Calculated properties

HSE run on CsZnCdBO3Cl2 [R3] (remark: doubtful: it includes the strain energy of another functional's geometry) finished: energy relative to the composition-weighted average of CsZn2BO3Cl2 and CsCd2BO3Cl2 in their R32 forms = -0.650 meV per atom
r²SCAN run on PtNb2Se6 [C2/m] finished: D(E) averaged from about 0.4 eV below to about 0.4 eV above EF = 0.181 states/eV per atom